Calculated properties

compound, symmetry, system, functional, remark, p-orbital spin population in the atom's PAW sphere [electrons]
m-HfO2, -, "La atom occupying a Hf lattice site, charge +1, spin 1, about C1 symmetry, nucleus: O with 2 Hf at 2.04 to 2.22 Å, 1 O at 2.29 Å and 1 La at 2.34 Å, with the most spin, mean of 2 alike", HSE, "a lower, rearranged state exists", 0.430
alpha-quartz SiO2, P3221, "Ga on Si's site next to interstitial H, charge -1, spin 1/2, about C1 symmetry, nucleus: O with 2 Si at 1.61 to 1.62 Å, 3.27 Å from the atom with the most spin", HSE, this charge is never the stable one, 0.006